DFT results

spinel cobalt ferrite (space group Fd$\bar{3}$m), gap: HSE06, wavelength: 589, thickness: 500
functional: an independent-particle absorption spectrum (r²SCAN+U, shifted to HSE06's gap)
computed height of the onset of absorption above the band gap: 1.10 eV
refractive index at 589 nm: 2.36
birefringence at 589 nm: 0.000
measured: refractive index 2.48 (at 589 nm)

Cu$_7$TlP$_{16}$ (space group P1), gap: HSE06, wavelength: 589, thickness: 500
functional: an independent-particle absorption spectrum (r²SCAN, shifted to HSE06's gap)
computed height of the onset of absorption above the band gap: 0.55 eV
refractive index at 589 nm: 4.25
birefringence at 589 nm: 0.239

nickel(II) orthosilicate spinel, gap: HSE06, wavelength: 589, thickness: 500
functional: an independent-particle absorption spectrum (r²SCAN+U, shifted to HSE06's gap)
computed height of the onset of absorption above the band gap: 0.39 eV
refractive index at 589 nm: 1.92
birefringence at 589 nm: 0.005
measured: Ni2SiO4 (orthorhombic, Pnma): refractive index 1.976 (at 589 nm, least principal value)

baddeleyite-type tantalum oxynitride, gap: G0W0, wavelength: 589, thickness: 500
functional: an independent-particle absorption spectrum (r²SCAN, shifted to G0W0's gap)
computed height of the onset of absorption above the band gap: 0.30 eV
refractive index at 589 nm: 2.84
birefringence at 589 nm: 0.250